Computed values

α-GaN, S_N-Cd_Ga, charge +1, spin 1/2, about C1 symmetry, nucleus: N with 3 Ga at 1.94 to 1.95 Å and 1 Cd at 2.21 Å, with the most spin
functional: DD-PBE0 on HSE06 geometries
¹⁴N Fermi contact hyperfine constant: 14.0 MHz
dipolar hyperfine coupling T of ¹⁴N (A∥ = A_iso + 2T): 20.0 MHz
¹⁴N quadrupole coupling constant e²qQ/h: 2.60 MHz
spin density integrated over the atom's Voronoi cell: 0.408 electrons

O-site F in amorphous Ga-Zn mixed oxide ([Ga]:[Zn] = 1:2), charge state +1, fluoride ion, bond lengths F–Ga 1.95 Å and F–Zn 2.12 Å
functional: DFT-r2SCAN
remark: a learned potential made the glass
highest harmonic LVM wavenumber of the defect in a rigid host: 365 1/cm
Bader charge on that F atom: -0.80 e